Simulation summary

Crystal & Space group & Case & Theory & Result & lab value \\
\hline
platinum diselenide & R-3m & - & r²SCAN+rVV10 & lattice parameter a 3.697 angstrom; length of lattice vector c 17.30 angstrom; volumetric mass density 8.590 g/cm^3; average distance from each atom to its closest neighbor 2.511 angstrom; average distance between Pt and its 6 nearest neighbours 2.511 angstrom & PtSe2 (P-3m1): density 9.53 g/cm³ \\
Fe$_4$Pt$_6$CoNi & P4/mmm & 2/2 superlattice & DFT (PBEsol) & near-Fermi-level density of states (DOS, window half-width ≈ 0.4 eV) 1.025 states/eV per atom; spin polarisation near the Fermi level -32.12 %; largest single-site spin moment (m$_{max}$) 2.884 μ_B & - \\